Simulation summary

HSE06 on r2SCAN geometries predicts that an O atom (bonded to 4 Zn; 2.59 Å from the defect) at an O vacancy holding two H (charge 0; as two H on metals; the missing O was bonded to 4 Zn; nearest metals Zn at 1.6 Å, Zn at 2.1 Å, Zn at 2.1 Å, Zn at 2.7 Å and Zn at 3.5 Å) in a-Ga-Zn-O (cation ratio Ga:Zn = 1:5) (remark: such values missed their lab check; a learned potential made the glass; includes a lasting rearrangement of the glass) has a quadrupole coupling C_Q of ¹⁷O of -1.91 MHz.
r2SCAN-D4//ωB97X-D3(BJ) predicts that the gas-phase formation of GeH2(NH2)2 and H2 from GeH3NH2 and NH3 by protonolysis (remark: the same calculation in ωB97M-V missed its lab check on activation energies) has an activation enthalpy at 298 K (from separated reactants, singlet path) of 162.0 kJ/mol.
r2SCAN predicts that the C(Ge)–V(Ge) pair in diamond-cubic Ge (at the measured lattice, charge -2, C3v symmetry, local vibrational mode: the only one, 2-fold degenerate) has an isotope shift of the harmonic wavenumber (¹³C in place of ¹²C at the defect's C) of -23.3 cm-1.
RPBE//rev-vdW-DF2 gives CH3I on the Si/Ti-terminated C54 TiSi2(131) surface (a < b < c setting) (remark: the same calculation in rev-vdW-DF2 missed its lab check on binding energies) a harmonic free energy of adsorption at 10 Pa (200 °C) of 0.68 eV, a harmonic free energy of adsorption at 10 Pa (300 °C) of 0.90 eV and a harmonic free energy of adsorption at 10 Pa (400 °C) of 1.12 eV.
HSE06 ΔSCF on r2SCAN geometries gives the Ge(Y)–H(i) pair in cubic Y2O3 (charge 0, on the Y site with 6 O at 2.28 Å, atom: O with 3 Y at 2.14 to 2.25 Å, 2.7 Å from the defect) (remark: such values missed their lab check) a core-level O 1s binding-energy shift (relative to the perfect crystal) of -0.72 eV.
LAK on r2SCAN geometries gives an O atom (bonded to 1 In and 2 Ga; 3.03 Å from the defect) at an O vacancy (charge +2; the missing O was bonded to 2 In and 1 Ga; nearest metals Ga at 2.0 Å, In at 2.3 Å, In at 2.6 Å, Ga at 2.9 Å and Ga at 3.7 Å) in amorphous In-Ga oxide (In:Ga = 2:1) (remark: such values missed their lab check; a learned potential made the glass) a quadrupole coupling C_Q of ¹⁷O of 4.74 MHz.
PBEsol with a finer k-mesh on r2SCAN+rVV10 geometries gives (001)-oriented polar orthorhombic ZrO2 (space group Pca2_1) between short-circuited titanium-terminated TiN(111) electrodes (8 cation planes thick, rock-salt TiN strained to fit the film, abrupt single-domain model, polarization counted from cubic fluorite, with 1/2 H added for each outermost cation at its top interface, at the bottom electrode) (remark: the same calculation in r2SCAN+rVV10 missed its lab check; a band edge is near the Fermi level in r2SCAN+rVV10, so carriers may spill into the film; electrons in the film probably pin an interface's barrier; includes any change in the interface's bonding) a change in the electron barrier on polarization switching (pointing away from the electrode minus toward it) of 0.51 eV.
r2SCAN gives an O atom (bonded to 3 In and 1 Ga; 3.28 Å from the defect) at an O vacancy (charge +2; the missing O was bonded to 2 In and 1 Zn; nearest metals Zn at 2.2 Å, In at 2.3 Å, In at 2.9 Å, Ga at 3.0 Å and In at 3.6 Å) in a-InGaZnO (In:Ga:Zn = 10:1:1) (remark: such values missed their lab check; a learned potential made the glass) a quadrupole coupling C_Q of ¹⁷O of 2.57 MHz and a field-gradient asymmetry η of 0.57.
r2SCAN+rVV10 predicts that HfO2:Ba,Ta (3.12 and 6.25 cat%, respectively) in the monoclinic P21/c phase (stress-free, one quasi-random Hf29Ta2BaO64 cell) has a monoclinic angle of 98.9 degrees and a volume per cation site of 34.51 Å³.
r2SCAN gives F at the Σ7 (0001) twist grain boundary in hcp Ru (substituting on the most open Ru site, one solute atom per 1.33 nm²) (remark: this method missed its lab check) a segregation energy from a substitutional site in bulk Ru (negative if bound) of -1.61 eV.
r2SCAN predicts that Mg_i in amorphous ZrO2 (charge +2, mean over cells) (remark: not checked against measurements; a learned potential made the glass) has a barrier to migrate 10 Å from its lowest site of 3.18 eV.
LAK on r2SCAN geometries gives an O atom (bonded to 1 In and 3 Zn; 2.76 Å from the defect) at an O vacancy holding two H (charge +2; as one H on metal and a hydroxyl; the missing O was bonded to 3 In and 1 Zn; nearest metals Zn at 1.7 Å, In at 2.0 Å, In at 2.6 Å, In at 3.0 Å and In at 3.6 Å) in a-In-Zn-O (cation ratio In:Zn = 1:3) (remark: such values missed their lab check; a learned potential made the glass) a quadrupole coupling C_Q of ¹⁷O of 2.85 MHz.
HISS + one-dimensional multiphonon theory with HSE06 coupling gives an Au(Si) center in zinc-blende SiGe (an ordered alloy, net spin 1 μB at charge 0 and 0 μB at charge -1) (remark: the spin is unsure; a lower electronic state was found; from an extrapolated curve; other routes probably dominate; such values missed their lab check badly, and real capture can be far faster) a direct multiphonon capture cross-section at 300 K (hole capture at charge -1) of 6.3e-18 cm².
rev-vdW-DF2 predicts that In_5 on clean GaAs(110) (lowest form found, unreacted with the surface) (remark: the same calculation in r2SCAN+rVV10 missed its lab check; a larger cell may hold a lower, longer shape) has a binding energy per atom against isolated adatoms (positive if bound) of 0.29 eV, an energy to detach one atom as an isolated adatom of 0.35 eV, a binding energy per atom against free atoms (positive if bound) of 2.20 eV and an energy to split into adsorbed clusters of 3 and 2 atoms of 0.54 eV.
r2SCAN predicts that an O atom (neighbours In at 2.06 Å (which has 5 O), In at 2.14 Å (5 O), In at 2.36 Å (6 O), In at 2.42 Å (6 O); 3.62 Å from the defect) at an O vacancy (charge +2; the missing O was bonded to 4 In; nearest metals In at 2.1 Å, In at 2.2 Å, In at 2.4 Å, In at 2.6 Å and In at 3.5 Å) in a-In-Ga-O (cation ratio In:Ga = 3:1) (remark: not checked against measurements; a learned potential made the glass; the structure isn't a minimum in HSE06; without the cell's charged background, about 0.2 eV higher per unit of positive charge; with the core hole its sign may differ) has an initial-state O 1s binding-energy shift (relative to its element's mean in the defect-free film) of 0.40 eV and an initial-state O 1s binding-energy shift (relative to the same atom without the defect) of 0.50 eV.
RPBE//r2SCAN+rVV10 gives the etch step (*N)2SnF2 + HF(g) + H2O(g) → (*N)SnF3···*NH + H2O(g) (HF adding across the Sn-N back bond, with H2O as the proton's relay; once the site has reacted with 1 HF; Sn in place of the reacting Si atom; the site also has a dative bond to *NH2) on β-Si3N4(0001) with NH2 and NH coverages of 6.0 and 6.0 nm⁻² (1.50 nm² cell) (remark: r2SCAN+rVV10 missed its lab check on barriers) a transition-state energy (relative to the separated reactants) of 0.32 eV, a reverse barrier (from the adsorbed products) of 0.79 eV and an overall barrier (largest rise from any state to a later one, desorption included) of 0.95 eV.